Calculated properties

AlBeSiPN2 (Cc, No. 9) by r²SCAN → density 2.994 g/cc, nearest-neighbor distance averaged over all atoms 1.851 Å, length of lattice vector a 9.517 Å, b lattice parameter 5.587 Å, lattice parameter c 5.971 Å, ∠(a, c) of the conventional cell 120.7 deg
ordered Cd0.25Zn0.75S (R3m, No. 160) by r²SCAN → density 4.333 g/cc, nearest-neighbor distance averaged over all atoms 2.352 Å, length of lattice vector a 3.882 Å, lattice parameter c 38.47 Å, average nearest-neighbor distance at the 4-coordinate S site 2.389 Å
Zr6CN5 (P-3m1, No. 164) by r²SCAN → density 7.119 g/cc, nearest-neighbor distance averaged over all atoms 2.295 Å, length of lattice vector a 3.261 Å, lattice parameter c 15.94 Å, average nearest-neighbor distance at the 6-coordinate Zr site 2.304 Å
TiSn2Se6 (R-3, No. 148) by r2SCAN+D3(BJ) → density 5.580 g/cc, nearest-neighbor distance averaged over all atoms 2.620 Å, length of lattice vector a 6.533 Å, lattice parameter c 18.34 Å, average nearest-neighbor distance at the 6-coordinate Ti site 2.597 Å
GaPt2Ag4Ge (P-6m2, No. 187) by r²SCAN → density 11.38 g/cc, nearest-neighbor distance averaged over all atoms 2.664 Å, length of lattice vector a 4.304 Å, lattice parameter c 8.770 Å, average nearest-neighbor distance at the 11-coordinate Ag site 2.895 Å
W6Ta (R-3m, No. 166) by r²SCAN → density 18.86 g/cc, nearest-neighbor distance averaged over all atoms 2.733 Å, length of lattice vector a 4.502 Å, lattice parameter c 19.32 Å, average nearest-neighbor distance at the 8-coordinate Ta site 2.769 Å
Ga2S2Se (I41md) by r²SCAN → density 3.768 g/cc, length of lattice vector a 6.899 Å, lattice parameter c 10.47 Å, mean nearest-neighbour (NN) distance of selenium for a coordination number of 2 2.352 Å
ordered Sn0.5Si0.125Ge0.375 (Cm, No. 8) by r²SCAN → density 5.278 g/cc, nearest-neighbor distance averaged over all atoms 2.540 Å, length of lattice vector a 16.03 Å, b lattice parameter 4.294 Å, lattice parameter c 7.436 Å, ∠(a, c) of the conventional cell 117.6 deg
Pt5PdAg2 (Amm2, No. 38) by PBEsol → density 17.56 g/cc, nearest-neighbor distance averaged over all atoms 2.705 Å, length of lattice vector a 4.607 Å, b lattice parameter 5.508 Å, lattice parameter c 9.670 Å, mean nearest-neighbour (NN) distance of silver for a coordination number of 12 2.797 Å
ordered Mg0.2Zn0.8Se0.6Te0.4 (R3m, No. 160) by r²SCAN → density 4.992 g/cc, nearest-neighbor distance averaged over all atoms 2.516 Å, length of lattice vector a 4.169 Å, lattice parameter c 51.58 Å, average nearest-neighbor distance at the 4-coordinate Mg site 2.716 Å
Na6AgAuO2 (P-6m2) by HSE06 → density 3.282 g/cc, nearest-neighbor distance averaged over all atoms 2.457 Å, length of lattice vector a 6.705 Å, lattice parameter c 6.171 Å, average nearest-neighbor distance at the 2-coordinate Na site 2.230 Å
SnPdTe (F-43m, No. 216) by PBEsol → density 8.197 g/cc, nearest-neighbor distance averaged over all atoms 2.852 Å, length of lattice vector a 6.587 Å, average nearest-neighbor distance at the 4-coordinate Sn site 2.852 Å
V5TiC3 (R3, No. 146) by r²SCAN → density 5.626 g/cc, nearest-neighbor distance averaged over all atoms 2.024 Å, length of lattice vector a 5.027 Å, lattice parameter c 13.70 Å, average nearest-neighbor distance at the 3-coordinate V site 2.021 Å
GaZn2InSr (Imm2, No. 44) by r²SCAN → density 6.122 g/cc, nearest-neighbor distance averaged over all atoms 2.746 Å, length of lattice vector a 4.393 Å, b lattice parameter 4.393 Å, lattice parameter c 11.33 Å, average nearest-neighbor distance at the 4-coordinate In site 2.708 Å
Co3Cr (Pm-3m, No. 221) by r²SCAN → density 9.315 g/cc, nearest-neighbor distance averaged over all atoms 2.434 Å, length of lattice vector a 3.442 Å, average nearest-neighbor distance at the 12-coordinate Cr site 2.434 Å
ordered Cs0.5Li0.5TaO3 (Pmm2, No. 25) by PBEsol → density 7.494 g/cc, nearest-neighbor distance averaged over all atoms 2.026 Å, length of lattice vector a 4.009 Å, b lattice parameter 7.983 Å, average nearest-neighbor distance at the 12-coordinate Cs site 2.919 Å
ordered Sr0.75Ca0.25Cl2 (Pm-3m, No. 221) by r²SCAN → density 2.936 g/cc, nearest-neighbor distance averaged over all atoms 2.964 Å, length of lattice vector a 6.923 Å, mean nearest-neighbour (NN) distance of strontium for a coordination number of 8 3.015 Å, mean nearest-neighbour (NN) distance of calcium for a coordination number of 8 2.947 Å
Co10SiGe (C2/m) by r²SCAN → density 8.610 g/cc, nearest-neighbor distance averaged over all atoms 2.459 Å, length of lattice vector a 7.167 Å, b lattice parameter 7.189 Å, lattice parameter c 5.469 Å, ∠(a, c) of the conventional cell 109.2 deg
Hf2LaNaO6 (R3, No. 146) by PBEsol → density 7.733 g/cc, nearest-neighbor distance averaged over all atoms 2.120 Å, length of lattice vector a 5.700 Å, lattice parameter c 14.07 Å, average nearest-neighbor distance at the 6-coordinate Hf site 2.077 Å
MoTa5CN5 (P3m1, No. 156) by r²SCAN → density 13.91 g/cc, nearest-neighbor distance averaged over all atoms 2.204 Å, length of lattice vector a 2.947 Å, lattice parameter c 17.18 Å, average nearest-neighbor distance at the 6-coordinate Mo site 2.202 Å
CaTlSbBr3Cl3 (P1) by r²SCAN → density 3.779 g/cc, nearest-neighbor distance averaged over all atoms 2.786 Å, length of lattice vector a 6.959 Å, b lattice parameter 7.179 Å, lattice parameter c 7.198 Å, mean nearest-neighbour (NN) distance of chlorine for a coordination number of 2 2.704 Å
CsGeFBr2 (P21/m, No. 11) by HSE06 → density 3.954 g/cc, nearest-neighbor distance averaged over all atoms 2.491 Å, length of lattice vector a 8.420 Å, b lattice parameter 4.294 Å, lattice parameter c 9.310 Å, ∠(a, c) of the conventional cell 106.4 deg
Ca4GeP (P4/mmm, No. 123) by r²SCAN → density 2.570 g/cc, nearest-neighbor distance averaged over all atoms 3.018 Å, length of lattice vector a 4.945 Å, lattice parameter c 6.973 Å, average nearest-neighbor distance at the 10-coordinate Ca site 3.306 Å
SrCu2SiSe4 (I-42m) by r²SCAN → density 5.056 g/cc, nearest-neighbor distance averaged over all atoms 2.434 Å, length of lattice vector a 6.560 Å, lattice parameter c 8.527 Å, average nearest-neighbor distance at the 4-coordinate Sr site 3.099 Å